Simulation summary

compound, case, method, remark, "film–electrode spacing, measured from the outermost cations to the first electrode plane [Å]", out-of-plane buckling of the electrode's atomic layer adjacent to the film [Å], areal Bader charge density of the nearer half of the electrode [e/nm²], ⟨q_Bader⟩ of the film's outermost O atoms [e], furthest extent of the film's oxygen beyond its last cation layer towards the electrode [Å]
"shorted LaNiO3(001)/PbZr0.5Ti0.5O3(001)/LaNiO3(001) MFM stack (tetragonal P4mm ferroelectric, NiO2 electrode termination)", "17 cation planes thick, ending in PbO, ordered alloy, cubic perovskite LaNiO3 strained to fit the film, abrupt single-domain model, at the interface that the polarization points away from", r²SCAN+rVV10, not checked against measurements; the electrode is strained by up to 5.1%, 2.24, 0.21, -0.68, -1.03, 0.35
"shorted SrRuO3(001)/BaTiO3(001)/SrRuO3(001) MFM stack (tetragonal P4mm ferroelectric, RuO2 electrode termination)", "17 cation planes thick, ending in BaO, at -3% biaxial strain, cubic perovskite SrRuO3 strained to fit the film, abrupt single-domain model, at the interface that the polarization points toward", r²SCAN+rVV10, not checked against measurements, 1.98, 0.02, -2.21, -1.22, -0.18
short-circuited IrAl/PbTiO3/IrAl (001) heterostructure with Ir-terminated IrAl and with PbTiO3 in the tetragonal P4mm phase, "16 cation planes thick, ending in TiO2 below and PbO above, CsCl-type IrAl strained to fit the film, abrupt single-domain model, polarized toward the top interface, at the interface that the polarization points toward", r²SCAN+rVV10, not checked against measurements; the electrode is strained by up to 8.3%, 2.66, 0.03, -1.85, -1.15, -0.49
a shorted capacitor of tetragonal (P42/nmc) HfO2 (100) between Si-ended CoSi2(001) electrodes, "8 cation planes thick, clamped to the polar phase's lattice, pseudocubic indices, fourfold axis in the plane along the polar phase's long axis, fluorite-type CoSi2 strained to fit the film, abrupt single-domain model, at the wider of its two interfaces", r²SCAN+rVV10, not checked against measurements; the electrode is strained by up to 5.6%; the film's middle turned polar; the film reconstructed here, 2.46, 0.12, 2.66, -1.48, 0.83
a shorted capacitor of polar (Pca21) Hf0.5Zr0.5O2 (001) between Mo(110) electrodes, "10 cation planes thick, ordered alloy, bcc Mo strained to fit the film, abrupt single-domain model, polarization counted from cubic fluorite, at the interface that the polarization points toward", r²SCAN+rVV10, not checked against measurements; the film reconstructed here, 2.57, 0.30, 0.41, -1.26, 1.09
a shorted capacitor of tetragonal (P4mm) BaTiO3 (001) between Ru-ended RuAl(001) electrodes, "16 cation planes thick, ending in TiO2 below and BaO above, CsCl-type RuAl strained to fit the film, abrupt single-domain model, polarized away from the top interface, at the interface that the polarization points toward", r²SCAN+rVV10, not checked against measurements; the electrode is strained by up to 5.9%, 1.92, 0.00, 0.80, -1.20, -0.14
FE HfO2(111) (Pca2_1) between V-terminated VN(111) plates with no voltage across them, "6 cation planes thick, rock-salt VN strained to fit the film, abrupt single-domain model, polarization counted from cubic fluorite, at the interface that the polarization points away from", r²SCAN+rVV10, not checked against measurements; the electrode is strained by up to 7.3%; an electrode reconstructed, 2.65, 0.31, 4.00, -1.38, 1.25
"short-circuited V/BaTiO3/V heterostructure (tetragonal P4mm film, all layers (001)-oriented)", "17 cation planes thick, ending in TiO2, bcc V strained to fit the film, abrupt single-domain model, at the interface that the polarization points away from", r²SCAN+rVV10, not checked against measurements; the electrode is strained by up to 5.9%, 2.10, 0.01, 3.90, -1.29, 0.18